Computed values

## Al3PtY10 (P6_3/mmc)
DFT-r2SCAN results
average QTAIM atomic volume of Y: 23.0 Å3
average QTAIM atomic volume of Pt: 39.1 Å3
average QTAIM atomic volume of Al: 38.2 Å3

## Co5Ga4In (P4/mmm)
DFT-r2SCAN results
average QTAIM atomic volume of Co: 12.3 Å3
average QTAIM atomic volume of In: 15.8 Å3
average QTAIM atomic volume of Ga: 11.6 Å3

## Al2B24C (Pnn2)
DFT-r2SCAN results
average QTAIM atomic volume of Al: 4.4 Å3
average QTAIM atomic volume of B: 7.5 Å3
average QTAIM atomic volume of C: 13.4 Å3

## Ge4Ni4ScTi2 (Immm)
DFT-r2SCAN results
average QTAIM atomic volume of Sc: 11.1 Å3
average QTAIM atomic volume of Ti: 10.4 Å3
average QTAIM atomic volume of Ni: 13.1 Å3
average QTAIM atomic volume of Ge: 17.6 Å3

## NpO6RbV (C2)
r²SCAN+U results
average QTAIM atomic volume of Rb: 27.8 Å3
average QTAIM atomic volume of Np: 15.5 Å3
average QTAIM atomic volume of V: 7.5 Å3
average QTAIM atomic volume of O: 18.1 Å3

## CaNi2O4 (Pnma)
r²SCAN+U results
average QTAIM atomic volume of Ca: 10.4 Å3
average QTAIM atomic volume of Ni: 7.7 Å3
average QTAIM atomic volume of O: 10.8 Å3

## C12H13NOS (P2_1)
r²SCAN+rVV10 results
average QTAIM atomic volume of C: 9.5 Å3
average QTAIM atomic volume of H: 6.4 Å3
average QTAIM atomic volume of O: 17.6 Å3
average QTAIM atomic volume of N: 10.7 Å3
average QTAIM atomic volume of S: 31.8 Å3

## Cu2FeAsO6 (P1)
r²SCAN+U results
average QTAIM atomic volume of Cu: 8.9 Å3
average QTAIM atomic volume of Fe: 7.8 Å3
average QTAIM atomic volume of As: 6.0 Å3
average QTAIM atomic volume of O: 11.1 Å3